{"formula": "triclinic CH₂As₄", "sg": "P1", "xc": "HSE12s", "remark": "doubtful", "conduction-band effective mass [m_e]": 0.71}